| Crystal | Space group | System | Functional | Remark | Result |
|---|---|---|---|---|---|
| amorphous MgAl2O4 | - | one Kr atom, at one cell's lowest site, centred 0.26 Å from the nearest atom of the undisturbed glass, closest contact Kr to Mg 2.60 Å | PBE0-D3(BJ) on r2SCAN+rVV10 geometries | not checked against measurements; a learned potential made the glass; bonds of the glass change | incorporation energy relative to the isolated gas species (negative if bound) 2.52 eV |
| interstitial Mn atom in OSG (SiCOH) with two methyl groups per three Si atoms | - | charge state q = +2, electron chemical potential at midgap, average over the cells' most stable sites | PBEsol on r2SCAN geometries | not checked against measurements; the glass is a bond-switching model | solution energy with respect to elemental bulk Mn 3.67 eV; solution energy relative to a free manganese atom -0.88 eV |
| an extra Nb atom in hydrogenated amorphous silicon nitride (SiN:H) with 20% H | - | charge 0, mean over cells' lowest sites | DD-PBE0 on r2SCAN geometries | not checked against measurements; the glass is a bond-switching model | solution energy relative to a free niobium atom -4.92 eV |
| TiTaN$_2$ | I4$_1$/amd | Fe-for-Ta substitution (Fe$_\text{Ta}$), chemically ordered alloy | r2SCAN meta-GGA | not checked against measurements | Fe impurity formation energy, referenced to bulk Fe and bulk Ta 1.36 eV |
| TiAl$_3$ | I4/mmm | Cd-for-Al substitution (Cd$_\text{Al}$), lowest-energy inequivalent site | r2SCAN meta-GGA | not checked against measurements | Cd impurity formation energy, referenced to bulk Cd and bulk Al 1.19 eV |
| TaC | Fm$\bar{3}$m | Mg at an interstitial site (Mg$_\text{i}$) | RPBE on r2SCAN geometries | not checked against measurements | Mg defect formation energy (reference: elemental bulk Mg) 9.73 eV |
| TiSi2 | Cmcm | V on Ti's site | RPBE on r2SCAN geometries | not checked against measurements | V impurity formation energy, referenced to bulk V and bulk Ti 0.85 eV |
| Ta | Im-3m | Sc on Ta's site | PBEsol on r2SCAN geometries | not checked against measurements | Sc defect formation energy (reference: elemental bulk Sc) 0.88 eV |
| Os | P6$_3$/mmc | Be substitutional (Be$_\text{Os}$) | PBEsol on r2SCAN geometries | not checked against measurements | Be defect formation energy (reference: elemental bulk Be) 1.04 eV |
| MoP | P-6m2 | Sn on Mo's site, rich limits set by the pure elements or spontaneous vacancies, ignoring other compounds | r2SCAN meta-GGA | not checked against measurements | solution energy of Sn under Mo-rich conditions, relative to bulk Sn 4.99 eV; solution energy of Sn under P-rich conditions, relative to bulk Sn 3.58 eV |
| Ni$_2$Si | Pnma | S at an interstitial site (S$_\text{i}$), lowest-energy site, S referenced to gas-phase S$_2$ | r2SCAN+rVV10 on rescaled r2SCAN geometries | not checked against measurements; the small cell strains the interstitial, raising its energy | solution energy E$_{sol}$ excluding zero-point energy 3.73 eV; ΔE$_{sol}$ (with r2SCAN ZPE correction) 3.77 eV |
| TaSi$_2$ | P6$_2$22 | Ga at an interstitial site (Ga$_\text{i}$) | optB86b-vdW on r2SCAN geometries | not checked against measurements; it pushes an atom of Si off its site | Ga defect formation energy (reference: elemental bulk Ga) 4.27 eV |
| Al atom inserted into amorphous GeSe | - | charge state q = +2, electron chemical potential at midgap, average over the cells' most stable sites | HSE06 on r2SCAN geometries | not checked against measurements; a learned potential made the glass; charge or spin leaves the guest in some cells | solution energy relative to a free aluminum atom -3.81 eV |
| one Ge atom incorporated in the a-SiC:H network with 42% H | - | defect charge 0, energetically preferred site of each cell, arithmetic mean over cells | HSE06 on r2SCAN geometries | not checked against measurements; the glass is a bond-switching model | solution energy relative to a free germanium atom -2.64 eV |
| NiSi$_2$ | Fm$\bar{3}$m | Na-for-Ni substitution (Na$_\text{Ni}$), chemical potentials bounded by the elemental phases or spontaneous vacancy formation, competing compounds not considered | r2SCAN meta-GGA | not checked against measurements | solution energy of Na under Ni-rich conditions, relative to bulk Na 5.69 eV; solution energy of Na under Si-rich conditions, relative to bulk Na 5.35 eV |
| Ru atom inserted into amorphous TiSi$_2$O$_6$ | - | defect charge 0, energetically preferred site of each cell, arithmetic mean over cells | r2SCAN+rVV10 on r2SCAN geometries | not checked against measurements; a learned potential made the glass | solution energy with respect to elemental bulk Ru 3.36 eV; solution energy relative to a free ruthenium atom -3.31 eV |
| CoTi | Pm$\bar{3}$m | V_Co–C complex, C coordination: 2 Co + 4 Ti, vacancy E$_f$ included, reference states: C (diamond) and pure Co | PBEsol on rescaled r2SCAN geometries | not checked against measurements; run without spin, though r2SCAN and PBEsol would make the crystal ferromagnetic; a site further from the vacancy may bind it more | solution energy E$_{sol}$ excluding zero-point energy 0.49 eV |
| Ni atom inserted into amorphous La$_2$O$_3$ | - | charge state q = +3, electron chemical potential at midgap, average over the cells' most stable sites | HSE06 on r2SCAN geometries | not checked against measurements; a learned potential made the glass; the glass settled further in some cells | solution energy relative to a free nickel atom -2.23 eV |
| Mo$_3$Al | Pm$\bar{3}$n | Sb-for-Al substitution (Sb$_\text{Al}$) | r2SCAN meta-GGA | not checked against measurements | Sb impurity formation energy, referenced to bulk Sb and bulk Al 1.24 eV |
| extra lanthanum atom in porous organosilicate glass (SiCOH) with a 2:3 methyl-to-Si ratio | - | charge state q = +2, electron chemical potential at midgap, average over the cells' most stable sites | HSE06 on r2SCAN geometries | not checked against measurements; the glass is a bond-switching model | solution energy relative to a free lanthanum atom -3.61 eV |
| NbC | Fm$\bar{3}$m | Sb-for-C substitution (Sb$_\text{C}$) | PBEsol on r2SCAN geometries | not checked against measurements; the ideal crystal is unstable in this method | defect formation energy of dissolved Sb, carbon chemical potential from diamond, Sb from its bulk 6.89 eV |
| RuTi | Pm$\bar{3}$m | Mn-for-Ru substitution (Mn$_\text{Ru}$) | r2SCAN meta-GGA | not checked against measurements | Mn impurity formation energy, referenced to bulk Mn and bulk Ru 1.18 eV |
| ZrSi$_2$ | Cmcm | V_Zr–S complex, S surrounded by 2 Si and 5 Zr, Si shifted off lattice sites, counting vacancy formation, S$_2$ gas as S source, removed Zr relative to pure Zr | r2SCAN meta-GGA | not checked against measurements | solution energy E$_{sol}$ excluding zero-point energy 3.84 eV; heat of solution with zero-point correction 3.86 eV |
| amorphous ZrSiO4 | - | one H2 molecule, at one cell's lowest site, centred 2.81 Å from the nearest atom of the undisturbed glass, closest contact H to O 2.61 Å | PBE0-D3(BJ) on r2SCAN+rVV10 geometries | not checked against measurements; a learned potential made the glass | incorporation energy relative to the isolated gas species (negative if bound) -0.16 eV |